{"compound": "amorphous Al2O3 with 14.4 S-for-O substitutions per nm² on its originally clean surface", "system": "cell area 1.11 nm²", "method": "r2SCAN+rVV10", "remark": "a rebuilt layer, which a real surface needn't reach; one patch of a glass that a learned potential made; the slab may be too thin", "Bader charge before modification (mean), lifted surface Al bonded to 4 added S [e]": 2.57, "average Bader charge after modification on lifted surface Al bonded to 4 added S [e]": 2.38}